Q: What does r2SCAN give for the (110) face of AlN [F-43m] (relaxed 1×1 slab, Al–N-terminated on both sides, thickness 18.5 Å, interlayer spacing 1.54 Å at the cleavage plane) (remark: may be a surface state)?
A: The ionization potential (IP) of the highest occupied state is 5.83 eV.